{"compound": "Ba2MgAsSb", "space_group": "Cmc21, orthorhombic", "system": "(100) face, film thickness 7.1 Å", "method": "SG4", "remark": "doubtful: it includes the strain energy of another functional's geometry", "surface formation energy [J m-2]": 0.77}
{"compound": "V7Si", "space_group": "I4/mmm, tetragonal", "system": "(100) face, film thickness 8.4 Å", "method": "DFT (r2SCAN)", "surface formation energy [J m-2]": 2.61}
{"compound": "MnAu2Ag", "space_group": "I-4m2, tetragonal", "system": "(100) face, film thickness 6.0 Å", "method": "DFT (r2SCAN)", "surface formation energy [J m-2]": 1.21}
{"compound": "BaBF5", "space_group": "Pmn21, orthorhombic", "system": "(100) face, film thickness 7.4 Å", "method": "PBEsol+D3", "remark": "doubtful: it includes the strain energy of another functional's geometry", "surface formation energy [J m-2]": 0.59}
{"compound": "Ca2MgO3", "space_group": "P-3m1", "system": "(11-20) surface, 9.7 Å film", "method": "rev-vdW-DF2", "remark": "doubtful: it includes the strain energy of another functional's geometry", "surface formation energy [J m-2]": 1.66}
{"compound": "ordered YAs0.5Sb0.5", "space_group": "P63/mmc, hexagonal", "system": "(11-20) face, film thickness 6.2 Å", "method": "PET-MAD-S 1.6 (machine-learned potential)", "surface formation energy [J m-2]": 1.24}
{"compound": "Cs2LaAgI6", "space_group": "P-3m1, trigonal", "system": "(10-10) face, film thickness 21.7 Å", "method": "DFT (r2SCAN)", "remark": "doubtful: it includes the strain energy of another functional's geometry", "surface formation energy [J m-2]": 0.07}
{"compound": "Zn2SiO4", "space_group": "I-42m, tetragonal", "system": "(101) face, film thickness 8.1 Å", "method": "SCAN", "remark": "doubtful: it includes the strain energy of another functional's geometry", "surface formation energy [J m-2]": 0.80}
{"compound": "ordered Mg0.5Cd0.5Te", "space_group": "Pmn21, orthorhombic", "system": "(100) face, film thickness 11.4 Å", "method": "hybrid DFT (HSE06)", "surface formation energy [J m-2]": 0.26}
{"compound": "BaRh2Zn2", "space_group": "I4/mmm, tetragonal", "system": "(100) face, film thickness 11.2 Å", "method": "HISS", "remark": "doubtful: it includes the strain energy of another functional's geometry", "surface formation energy [J m-2]": 1.09}
{"compound": "TiPt3", "space_group": "I4/mmm, tetragonal", "system": "(100) face, film thickness 3.9 Å", "method": "DFT (PBEsol)", "surface formation energy [J m-2]": 2.50}
{"compound": "Mg2Sc2Co", "space_group": "I4/mmm, tetragonal", "system": "(001) face, film thickness 10.0 Å", "method": "PET-OMat-S (machine-learned potential)", "surface formation energy [J m-2]": 0.66}
{"compound": "SrMgAuAg", "space_group": "R3m, rhombohedral", "system": "(11-20) face, film thickness 7.0 Å", "method": "hybrid DFT (HSE06)", "remark": "doubtful: it includes the strain energy of another functional's geometry", "surface formation energy [J m-2]": 0.70}
{"compound": "Ag3In", "space_group": "Pmmn, orthorhombic", "system": "(001) face, film thickness 15.3 Å", "method": "DFT (PBEsol)", "surface formation energy [J m-2]": 0.79}
{"compound": "LaSc5Rh4", "space_group": "P4/mmm, tetragonal", "system": "(110) face, film thickness 9.1 Å", "method": "DFT (r2SCAN)", "surface formation energy [J m-2]": 1.41}
{"compound": "IrRhZnAl", "space_group": "F-43m", "system": "(110) surface, 6.3 Å film", "method": "DFT (PBEsol)", "surface formation energy [J m-2]": 2.27}